Crystal, Case, Theory, Remark, ¹⁷O C_Q [MHz]
low-density a-InGaZnO4 (ρ = 4.75 g/cm³), "O atom (bonded to 1 In and 2 Ga at 1.81 to 2.39 Å), quenched sample no. 2, free of defects", r2SCAN with semicore states, such values missed their lab check; a learned potential made the glass, 5.45